Computed values

| crystal | symmetry | system | functional | formation enthalpy [eV atom⁻¹] | experimental value |
|---|---|---|---|---|---|
| C$_2$O$_4$Ti$_9$ | P-3c1, #165 | - | r2SCAN | -1.81 | - |
| FeHf$_2$P | P2$_1$/m, #11 | - | r2SCAN | -0.73 | - |
| Ag$_2$O$_6$SbTa | C2/c, #15 | - | SCAN | -1.62 | - |
| InLaNiO$_6$Ru | P2$_1$/c, #14 | - | r2SCAN+U | -2.01 | - |
| Sr2WO5 | P21/c | - | r2SCAN | -2.96 | - |
| ScSbF6 | Cc | - | r2SCAN+rVV10 | -3.38 | - |
| MoTe$_3$ | P-1, #2 | non-spin-polarized | r2SCAN+rVV10 | -0.21 | - |
| Fe3Co4In | Im-3m | - | PBEsol | 0.11 | - |
| CuFe$_5$O$_8$ | F-43m, #216 | - | r2SCAN+U+rVV10 | -1.53 | - |
| GaGe2As | Pmn21 | - | r2SCAN | -0.19 | - |
| Nb$_3$S$_4$ | Pmma, #51 | - | r2SCAN | -1.25 | - |
| BiMn | P4/mmm, #123 | - | r2SCAN | 0.20 | BiMn (NiAs type, P63/mmc): formation enthalpy = -20.1 kJ/mol (298 K) |
| Cs$_2$Ge$_3$Pt | P-62m, #189 | - | r2SCAN | -0.31 | - |
| GeS$_7$TaW | Pm, #6 | - | r2SCAN+rVV10 | -0.64 | - |
| Fe$_6$GaGe | P-6m2, #187 | - | r2SCAN | -0.07 | - |
| β-B$_2$O$_3$ | - | - | r2SCAN+rVV10 | -2.58 | B2O3 (phase not stated): formation enthalpy = -1263.6 kJ/mol (298 K) |